First-principles data

Zn₂Ca₂SrSi₂ (space group R3̄m, no. 166), (112̄0)-oriented surface, film 8.3 angstroms in thickness by r²SCAN+SOC -> density of states N(E) averaged over approximately EF ± 0.2 eV 0.547 states/eV per atom
Bi₂O₂Te (space group I4/mmm, no. 139), tantalum replacing bismuth (TaBi), 1 in every 10 substituted by AM05 (remark: doubtful: it includes the strain energy of another functional's geometry) -> substitution energy E_sub -1.04 eV
In4Al2P3As3 (space group P3m1), Si substituting for Al (site 1 of 2), 1 in 8 by r²SCAN+rVV10 -> substitution energy E_sub 2.00 eV
Ga2Al2PAs3 (space group Pmm2) by HSE06 -> computed maximum bandgap in the neighbourhood of the Fermi energy 1.972 eV, computed energy gap between occupied and unoccupied states 1.972 eV
Rb2KRhF6 (space group Fm-3m), (110) surface, 6.3 Å film by HSE06 -> computed VBM–CBM gap 4.41 eV
CuAuTiHf (space group P4mm, no. 99), (110)-oriented surface, film 9.3 angstroms in thickness by HSE06 -> density of states N(E) averaged over approximately EF ± 0.2 eV 0.492 states/eV per atom
Al₆NbTi₅ (space group Immm, no. 71), (001)-oriented surface, film 5.9 angstroms in thickness by r2SCAN -> surface formation energy 1.82 J/m^2
Ni₂Co (space group C2/c, no. 15) by r2SCAN -> cell length a 4.231 Å, b 7.467 Å, unit-cell edge length c 4.219 Å, crystallographic density Dx 9.227 g/cm^3, mean nearest-neighbour distance 2.445 Å, angle β between the conventional lattice vectors a and c 107.8 degrees
MgK₂GeS₄ (space group I4̄2m, no. 121), (100)-oriented surface, film 7.6 angstroms in thickness by WC -> computed smallest valence-to-conduction band gap at the same k-point 2.905 eV
Ge6S3SeTe2 (space group P1) by MS0 -> computed maximum bandgap in the neighbourhood of the Fermi energy 0.207 eV, computed energy gap between occupied and unoccupied states 0.207 eV
Heusler GaCo₂V, zinc replacing cobalt (Zn_Co), 1 in every 16 substituted by PBEsol+DMFT -> largest long-lived d-shell local moment in the paramagnetic state 0.636 μB, maximum equal-time d-shell moment 1.859 μB
In₂MnTi₆ (space group P6̄2m, no. 189), mercury replacing indium (HgIn), 1 in every 6 substituted by PBEsol -> density of states N(E) averaged over approximately EF ± 0.4 eV 1.170 states/eV per atom
Sn₃Y₄La₂O₂ (space group I4/mmm, no. 139), (101)-oriented surface, film 4.6 angstroms in thickness by PBEsol -> E_vac − EF 2.64 eV
ordered In₀.₅Ga₀.₅P₀.₂₅As₀.₇₅ (space group C2, no. 5), neutral arsenic vacancy (VAs) (site 1 of 2), 32-atom supercell, referenced to the pure elements by r²SCAN+SOC (remark: doubtful: it includes the strain energy of another functional's geometry) -> defect formation energy 3.02 eV
PdSrBa₂ (space group Immm, no. 71) by PET-MAD-S 1.6 (machine-learned potential) -> E_f -0.35 eV per atom
Ba₂S (space group P4/nmm, no. 129), neutral nitrogen interstitial (Nᵢ), Ba-rich limit, 24-atom supercell by MACE-MPA-0 (machine-learned potential) -> defect formation energy -1.38 eV